r²SCAN gives SnGe3O8 in P3221 a net moment of 0.0 μB/atom. r²SCAN gives the Al2GeS (102) surface in I-42d a surface energy of 0.8 J/m2. r²SCAN gives a (301)-oriented surface of rhenium phosphide (ReP3) in Pnma a surface energy of 1.5 J/m2. r2SCAN+rVV10 predicts that magnesium cadmium sulfide (MgCd3S4) in P-43m has a volume of 24 Å³/atom. r²SCAN gives the (10-12) surface of Th3InC2 in P63/mmc a surface energy of 1.1 J/m2. r2SCAN+rVV10 gives PtSbS in P213 a density of 9.64 g/cm³, an energy above competing phases of 21 meV/atom, a cohesive energy of 4.46 eV/atom and a states at Fermi level of 0.41 per eV per atom. r2SCAN0 predicts that barium calcium tin oxide (Ba9Ca17SnO27) in P3m1 has a calculated band gap of 3.1 eV. r2SCAN+rVV10 gives gallium sulfide (GaS) in R-3m a shear modulus of 23 GPa and a Young's modulus of 57 GPa.